Simulation summary

Within HSE06, the complex formed by lanthanum-site silicon and oxygen-site nitrogen in hexagonal lanthanum oxide (q = +3, S = 1/2, 4-fold coordinated O site with a mean La–O distance of 2.39 Å, approximate C1 symmetry) is found to have a total spin population on the La atoms of 0.01 electrons, a total spin population on the N atoms of 0.65 electrons, a total spin population on the O atoms of 0.34 electrons and a total spin population on the Si atoms of 0.01 electrons.
The complex formed by zirconium-site lanthanum and zirconium-site lanthanum in zircon (ZrSiO4) (spin-2 center in the +2 charge state, symmetry close to C2) was studied in r²SCAN on HSE06 geometries (remark: the defect's images may have set the spin's place), where its total spin population on the La atoms equals 0.03 electrons, its total spin population on the O atoms equals 4.12 electrons, its total spin population on the Si atoms equals -0.06 electrons and its total spin population on the Zr atoms equals -0.08 electrons.